First-principles data

Calculations on polar orthorhombic (Pca21) HfO2 with Mg on 3.12% of the cation sites and compensating vacancies on 1.56% of the O sites ((111) film at -3% biaxial strain, one quasi-random Hf31MgO63 cell) with r²SCAN+rVV10 yield a mean Bader charge on Mg atoms of 1.76 e, a mean Bader charge on Hf atoms of 2.72 e and a mean Bader charge on O atoms of -1.37 e.

With r²SCAN+rVV10, we obtain for Mg-substituted m-phase ZrO2 (P21/c) with a Mg cation fraction of 3.12% and a compensating O-vacancy fraction of 1.56% (lattice-matched to the polar phase's (001) plane under 0% biaxial strain, own minimum-energy orientation, cation disorder from a single Zr31MgO63 SQS) a mean Bader charge on Mg atoms of 1.77 e, a mean Bader charge on Zr atoms of 2.68 e and a mean Bader charge on O atoms of -1.34 e.

With r²SCAN+rVV10, we obtain for Mg-doped polar orthorhombic Hf0.5Zr0.5O2 (Pca2₁) with Mg on 3.12% of cation sites and charge-compensating vacancies on 1.56% of O sites ((001) film, +3% biaxial strain, one Zr16Hf15MgO63 SQS) a mean Bader charge on Mg atoms of 1.76 e, a mean Bader charge on Hf atoms of 2.73 e, a mean Bader charge on Zr atoms of 2.69 e and a mean Bader charge on O atoms of -1.36 e.